Computed values

When Rb3Pr3P4S16 (P-1, no. 2) is calculated with r2SCAN+rVV10, the single-crystal elastic constant C11 is 42.8 GPa, the single-crystal elastic constant C12 is 11.3 GPa, the single-crystal elastic constant C13 is 14.0 GPa, the single-crystal elastic constant C22 is 37.8 GPa, the single-crystal elastic constant C23 is 13.9 GPa and the single-crystal elastic constant C33 is 33.2 GPa.
We ran DFT (r2SCAN) on Li7O2Cl3 (I4/mmm, no. 139) and found that its formation enthalpy is -2.01 eV/atom.
When NaCa2AcO4 (I4/mmm, no. 139) is calculated with DFT (r2SCAN), the formation enthalpy is -2.94 eV/atom.
When Ti2Pd2Zn3 (C2/m, no. 12) is calculated with DFT (r2SCAN), the 400–700 nm absorption cross section per volume of a sphere in water in the small-particle limit is 17 μm²/μm³ and the 700–1350 nm absorption cross section per volume of a sphere in water in the small-particle limit is 4.2 μm²/μm³.
We ran r2SCAN+rVV10 on struvite (NH4MgPO4·6H2O) and found that its calculated band-gap energy is 5.40 eV.
We ran DFT (r2SCAN) on Ca3AuGa3Sn2 (P-62m, no. 189) and found that its plasma energy is 3.17 eV, its square root of the mean-square Fermi velocity is 6.88 ×10⁵ m/s, its product of resistivity and mean free path is 34.5 ×10⁻¹⁶ Ω m², its lowest free-carrier plasma energy is 2.97 eV, its largest principal plasma frequency is 3.54 eV and its resistivity scaling figure of merit ρλ for the best axis is 26.5 ×10⁻¹⁶ Ω m².
When Ca2Rh3IrSb4 (P-4m2) is calculated with DFT (r2SCAN), the volume per atom is 21.2 Å^3/atom.
When C17H13NO3 (P-1) is calculated with r2SCAN+rVV10, the nitrogen electric field gradient (Vzz) is -7.50 ×10²¹ V/m², the η of the EFG at N is 0.15, the abs(CQ) for N is 3.71 MHz and the frequency of the uppermost N NQR line is 2.92 MHz.
We ran DFT (r2SCAN) on Mg4AlSn (P4/mmm, no. 123) and found that its volume per atom is 25.1 Å^3/atom.
When Y2Ni2Cu (Immm, no. 71) is calculated with DFT (r2SCAN), the per-atom electron population of the occupied Y(4d) states is 2.2, the yttrium 4d band centre (filled states only, Fermi level at zero) is -2.24 eV, the per-atom electron population of the occupied Ni(3d) states is 8.9, the nickel 3d band centre (filled states only, Fermi level at zero) is -1.89 eV, the per-atom electron population of the occupied Cu(3d) states is 9.7 and the copper 3d band centre (filled states only, Fermi level at zero) is -3.06 eV.
We ran r2SCAN+rVV10 on FeIn2Te4 (I-4) and found that its average electron effective mass is 1.40 m0.
When PtCu4Zn4 (I4/mmm) is calculated with DFT (r2SCAN), the unscreened plasma energy of the conduction electrons is 7.70 eV, the minimum unscreened ħω_p over polarizations is 7.53 eV, the lowest plasmon energy is 12.85 eV, the plasmonic quality factor −ε1/ε2 at 633 nm is 1.7, the solar absorptivity of the opaque material is 22 % and the visible light transmission (VLT) through a 10 nm film is 41 %.